Simulation summary

* Sr2SnPbO6 in P4/mmm, pressurized to 6 GPa: PBE+D3(BJ) (remark: doubtful) N(E) within ~0.2 eV of EF 0.013 states/eV per atom
* W6PtAl in Pm-3: LDA+SOC N(E) within ~0.2 eV of EF 0.525 states/eV per atom